{"compound": "Ni3Si", "space_group": "Pm-3m", "system": "substitutional Mg on the Si site, Δμ_i ≤ 0 and vacancy E_f ≥ 0 as the only bounds on the rich limits, no limits from other compounds", "method": "RPBE on r²SCAN geometries", "remark": "not checked against measurements", "dissolution energy of Mg from bulk Mg (Ni-rich) [eV]": -0.23, "dissolution energy of Mg from bulk Mg (Si-rich) [eV]": 1.48}
{"compound": "rutile SnO2", "space_group": "P42/mnm", "system": "In on Sn's site next to N on O's site, in its lowest form at each charge", "method": "DD-r²SCAN", "remark": "the pair may not be bound; its two charges lie on unlike sites or axes; not checked against measurements", "(+3/−1) charge transition level above the VBM [eV]": 1.91, "pressure coefficient of ε(+3/-1) − E_V [meV/GPa]": -4, "pressure coefficient of the energy separation from the (+3/-1) level up to the CBM [meV/GPa]": 58}
{"compound": "δ-ZnCl2(100) surface", "system": "ligand transfer Cl* + Hacac → acac* + HCl, which hands acac to a top Zn atom (originally bonded to 4 Cl), surface area of 1.82 nm² per cell", "method": "transition-state theory on rev-vdW-DF2//r²SCAN+rVV10", "remark": "r2SCAN+rVV10 missed its lab check on barriers; a lower path may exist; the products lie above the transition state", "log10 k (k in s⁻¹) at 150 °C, starting from the adsorbed state": -2.5, "log10 k (k in s⁻¹) at 250 °C, starting from the adsorbed state": 0.5, "log10 k (k in s⁻¹) at 350 °C, starting from the adsorbed state": 2.6}
{"compound": "a-InGaO (In:Ga = 1:2)", "system": "O atom (neighbours Ga at 1.82 Å (which has 5 O), In at 2.10 Å (5 O), In at 2.21 Å (5 O)), quenched, defect-free, sample ID 8, 1 eV broadening applied, energy calibrant: measured ZnO peak", "method": "LAK with a full core hole on r²SCAN geometries", "remark": "not checked against measurements; a learned potential made the glass", "oxygen K-edge photoabsorption cross section at peak 1 of 4 [Mb]": 1.22, "σ_peak (O K-edge, 2nd of 4 peaks) [Mb]": 0.97, "O K-edge XANES intensity at the top of peak 3 of 4 (as a cross section) [Mb]": 0.76, "σ_peak (O K-edge, peak 4 of 4) [Mb]": 0.33}
{"compound": "(Hf, C)-codoped AlN in the layered hexagonal structure (buckling fixed at zero, 2.08% cation and 2.08% anion substitution, respectively)", "system": "zero external stress, random alloy modelled by one Al47HfCN47 SQS", "method": "r²SCAN+rVV10", "ECN(Al)": 4.7, "average length of bonds to Al [Å]": 1.948, "ECN(Hf)": 4.9, "average length of bonds to Hf [Å]": 2.085, "ECN(N)": 4.7, "average length of bonds to N [Å]": 1.950}
{"compound": "amorphous phase of In-Ga-Zn-O with 2:3:1 cation stoichiometry", "system": "H atom (neighbours In at 1.97 Å (which has 3 O), In at 2.07 Å (5 O); nearest O at 2.40 and 2.69 Å) at an O vacancy with one H 2.3 Å away (charge 0; as H on metal; the missing O was bonded to 2 In and 1 Ga; the metals nearest to the vacant site are Ga at 1.7 Å, In at 1.8 Å, In at 2.5 Å, Ga at 2.9 Å and Zn at 3.1 Å)", "method": "LAK on r²SCAN geometries", "remark": "a learned potential made the glass; this form is never the stable one in HSE06", "s-channel spin population in the atom's projector augmented-wave sphere [electrons]": 0.087}
{"compound": "adsorbate-free Ru (0001) facet", "system": "C atom (bonded to 3 H and Hf, and to 3 Ru of the surface) of intact adsorbed Hf(MeCp)2Me(OMe), θ = 0.63 nm⁻²", "method": "PBEsol ΔSCF on r²SCAN+rVV10 geometries", "remark": "not checked against measurements; partly dissociated, with a bond stretched by over 18%; at best metastable, as a reacted form is lower", "core-level C 1s binding-energy shift (relative to C bonded to 3 H and Hf in gaseous Hf(MeCp)2Me(OMe), after adding the adsorbate-free surface's work function) [eV]": 1.66}
{"compound": "ZrB2", "space_group": "P6/mmm", "system": "interstitial C, under 1 bar each of CH4 and H2, if no compound forms", "method": "RPBE on rescaled r²SCAN geometries", "remark": "not checked against measurements", "base-10 logarithm of the solid solubility of carbon at 100 °C in atoms per matrix atom": -68.5, "base-10 logarithm of the solid solubility of carbon at 400 °C in atoms per matrix atom": -35.7, "base-10 logarithm of the solid solubility of carbon at 800 °C in atoms per matrix atom": -20.3}
{"compound": "amorphous phase of In-Ga-Zn-O with 2:1:2 cation stoichiometry", "system": "In atom (bonded to 5 O; 3.85 Å from the defect) (the lower in coupling of 2 such) at an O vacancy holding one H (charge +1; as H on metal; the missing O was bonded to 2 In and 1 Ga; nearest metals In at 2.0 Å, Ga at 2.0 Å, In at 2.1 Å, Ga at 3.2 Å and Zn at 3.6 Å)", "method": "r²SCAN", "remark": "such values missed their lab check, which had only other elements; a learned potential made the glass; includes a lasting rearrangement of the glass", "quadrupole coupling constant C_Q of ¹¹⁵In [MHz]": -303, "quadrupolar asymmetry": 0.43}
{"compound": "amorphous indium tin zinc oxide (In:Sn:Zn = 4:1:1 in atomic ratio) with interstitial hydrogen", "system": "sample average", "method": "HSE06", "remark": "a learned potential made the glass; the activation energy is too high, to judge by measurements on In-Ga-Zn oxides", "effective long-range hopping barrier with the deepest site as energy zero, charge +1 [eV]": 1.35}
{"compound": "the aqueous cleavage of the Si-N bond of Si(NH2)2(OH)-NH2 (a cluster model of silicon nitride) by H2PO4⁻", "system": "3 further explicit waters, etchant at 1 mol/L, associative path", "method": "ωB97M-V/SMD//B3LYP-D4", "remark": "this method missed its lab check", "electronic energy change on forming the reactant complex from the isolated reactants [kJ mol⁻¹]": -59.5, "electronic energy of the first transition state (Si-O bond formation) relative to the separated reactants [kJ mol⁻¹]": -39.7, "electronic energy of the adduct intermediate relative to the separated reactants [kJ mol⁻¹]": -103.7, "ΔE_elec of the Si–N bond-breaking transition state TS2 vs. separated reactants [kJ mol⁻¹]": -72.8, "product complex (PC) electronic energy relative to infinitely separated reactants [kJ mol⁻¹]": -153.5}
{"compound": "N out-diffusion at the stepped Rh(211) surface", "system": "9.9 N/nm² adlayer (7 per cell), initial state: weakest-bound atom at its most stable site up to 2.15 Å deep, final state: at its most stable surface site, others adsorbed throughout", "method": "RPBE + harmonic transition-state theory on rescaled rev-vdW-DF2 geometries and vibrations", "remark": "not checked against measurements; a whole plane shifted sideways, so it may depend on the slab's size", "decadic logarithm of the 200 °C rate coefficient in s⁻¹": 5.7, "decadic logarithm of the 300 °C rate coefficient in s⁻¹": 7.0, "decadic logarithm of the 400 °C rate coefficient in s⁻¹": 7.9}
{"compound": "C on Si's site with added H near the interface of nitrided SiO2 on 4H-SiC(11-20)", "system": "depth 2.3 Å in 4H-SiC, interface 1", "method": "r²SCAN", "remark": "one site in one model; shallow levels aren't counted; the passivant doesn't stay bonded at the defect", "thermodynamically stable charge state with E_F at the 4H-SiC valence band maximum [e]": 1, "stable defect charge in the n-type limit (E_F = E_CBM) of 4H-SiC [e]": -1}
{"compound": "2H-AlN", "system": "complex formed by a N interstitial and substitutional Zr on the Al site, charge +1, spin 1/2, about C1 symmetry, nucleus: Zr with 6 N at 2.03 to 2.66 Å, part of the defect, 2.06 Å from the atom with the most spin", "method": "r²SCAN on HSE06 geometries", "e²qQ/h (⁹¹Zr) [MHz]": 40.8, "integrated spin magnetization in the atom's Voronoi volume [electrons]": -0.014}
{"compound": "Si-Cl acid hydrolysis of Si(SiH3)3-Cl with H3O⁺ (halogen-etched Si cluster model, aqueous)", "system": "1 M etchant, 2 more waters treated explicitly, associative channel", "method": "ωB97M-V/SMD//B3LYP-D4", "remark": "this method missed its lab check; no saddle was found, so a constrained structure stands in for it; probably too high, as the hydronium must stay beside the bond", "Gibbs free energy of the first transition state (Si-O bond formation) relative to the separated reactants at 25 °C [kJ mol⁻¹]": 73.6, "Gibbs free energy of TS2 (Si–Cl bond cleavage with H transfer) relative to the separated reactants at 25 °C [kJ mol⁻¹]": 83.1}
{"compound": "loss of one H atom from adsorbed CHCHCHCHCHO to the Pt(111) surface, leaving CHCHCHCHCO* and H*", "method": "rev-vdW-DF2", "remark": "this method missed its lab check", "transition-state energy relative to the adsorbed reactant [eV]": 0.44}